DFT results

transition-state theory on HSE06-D3(BJ)//r2SCAN+rVV10 run on uncovered (010) surface of beta-phase Ga2O3, etch step SOCl2(g) → Cl (on 2 Ga) + SOCl (on 1 Ga and 1 O) (SOCl2 breaking its S-Cl bond), supercell cross-section 1.37 nm² (remark: not checked against measurements; the surface is metastable, as it has a lower form) finished: decadic logarithm of the barrier-crossing rate constant in s⁻¹ from the adsorbed state at 25 °C = 11.4, decadic logarithm of the barrier-crossing rate constant in s⁻¹ from the adsorbed state at 250 °C = 11.8, decadic logarithm of the barrier-crossing rate constant in s⁻¹ from the adsorbed state at 600 °C = 12.1